Simulation summary

r2SCAN run on InP, H migration by the interstitial mechanism, zinc-blende, charge +1 finished: migration barrier (in all three dimensions) = 0.91 eV
HSE06 run on zinc-blende GaAs, arsenic-vacancy-assisted migration of arsenic-site tellurium, charge state +2 (remark: The guest and the vacancy have formal charges of one sign, so they may repel, and be kept together only by the definition; The lowest form's or the saddle's largest moves, in the smaller cell and then in HSE06, add up to over 0.8 Å, so HSE06's value is less sure) finished: migration barrier (in all three dimensions) = 2.81 eV
RPA+ on HSE06's orbitals run on zinc-blende ZnSe, chromium hopping between interstitial positions, charge state +1, unpaired electrons: 5 (remark: this method missed its lab check) finished: migration barrier (in all three dimensions) = 0.42 eV
CCSD(T) embedded in RPA+ run on 3C-SiC, chlorine hopping between interstitial positions, charge state +1 (remark: The region's orbitals weren't clearly set apart from the rest in both structures, so the two regions may not be alike; this method missed its lab check) finished: migration barrier (in all three dimensions) = 1.75 eV
CCSD(T) embedded in RPA+ run on wurtzite AlN, nitrogen-vacancy-assisted migration of nitrogen-site carbon, charge state 0 (remark: this method missed its lab check) finished: migration barrier (within the (0 0 1) plane) = 5.11 eV
r2SCAN run on bixbyite In2O3, copper hopping between interstitial positions, charge state +2, unpaired electrons: 1 (remark: this method missed its lab check) finished: migration barrier (in all three dimensions) = 0.34 eV
CCSD(T) embedded in RPA+ run on zinc-blende GaP, gold hopping between interstitial positions, charge state -1 (remark: HSE06's gap at that k-point is only 0.35 eV in one structure, and the RPA is unsure at small gaps; HSE06's own value at that k-point differs by 0.38 eV from that with the cell's usual sampling, so the defect's levels disperse or its state differs; The region's orbitals weren't clearly set apart from the rest in both structures, so the two regions may not be alike) finished: migration barrier (in all three dimensions) = 1.11 eV
HSE06 run on SiGe, N migration by the interstitial mechanism, ordered zinc-blende, charge -1 finished: migration barrier (in all three dimensions) = 1.21 eV
HSE06 run on zircon-type ZrSiO4, hydrogen hopping between interstitial positions, charge state +1 finished: migration barrier (along [0 0 1]) = 0.39 eV
HSE06 run on YF3 (Pnma), Pt migration by the interstitial mechanism, orthorhombic, charge 0 finished: migration barrier (along [0 1 0]) = 1.00 eV
RPA+ on HSE06's orbitals run on bixbyite Sc2O3, hydrogen hopping between interstitial positions, charge state +1 (remark: this method missed its lab check) finished: migration barrier (in all three dimensions) = 1.01 eV
r2SCAN run on bcc Mo, carbon hopping between interstitial positions finished: migration barrier (in all three dimensions) = 1.31 eV
HSE06 run on zinc-blende ZnS, aluminum hopping between interstitial positions, charge state +3 (remark: In r2SCAN a form with the displaced host atom further from the guest, or the host further rearranged, lies up to 0.3 eV below the lowest compact form) finished: migration barrier (in all three dimensions) = 1.72 eV
HSE06 run on diamond-cubic C, iron hopping between interstitial positions, charge state 0, unpaired electrons: 2 finished: migration barrier (in all three dimensions) = 0.64 eV
r2SCAN run on Ge (Fd-3m), Zn migration by the interstitial mechanism, diamond-cubic, charge 0 (remark: At the lowest form or the saddle a carrier is only weakly bound, and spreads over much of the supercell) finished: migration barrier (in all three dimensions) = 0.68 eV
r2SCAN run on tetragonal SnO, manganese hopping between interstitial positions, charge state +2, unpaired electrons: 5 finished: migration barrier (within the (0 0 1) plane) = 0.45 eV, upper bound on the migration barrier (in all three dimensions) = 0.96 eV